Compound & Symmetry & System & Theory & E_m (3D) [eV] \\
\hline
Mg7NiO8 & P4/mmm & diffusion of interstitial oxygen, path: the easiest that leads in all three directions & r²SCAN+U on a learned potential's paths & 1.62 \\